Computed values

With r2SCAN, we obtain for Re on La's site in hexagonal La2O3 (space group P-3m1) a rhenium Bader net charge at a total defect charge of +4 of 3.10 e, a rhenium Bader net charge at a total defect charge of +3 of 2.73 e, a rhenium Bader net charge at a total defect charge of +2 of 2.41 e, a rhenium Bader net charge at a total defect charge of 0 of 1.57 e, a rhenium Bader net charge at a total defect charge of -1 of 1.19 e and a rhenium Bader net charge at a total defect charge of -2 of 0.81 e.